First-principles data

hydroxylated α-cristobalite SiO2(101) (single silanols, 4.9 OH/nm²), band of the O-C stretch of CH3 bonded to O (mixed with the bend of CH bonded to two C and Hf; 2 modes per cell) at the reacting site after the step O-H* + Hf(MeCp)2Me(OMe) → O-Hf(MeCp)2(OMe)* + CH4, 1.6 nm² cell | rev-vdW-DF2 (remark: not checked against measurements; the product may have lower forms) | infrared intensity (per cell, field normal to the surface) 57 km/mol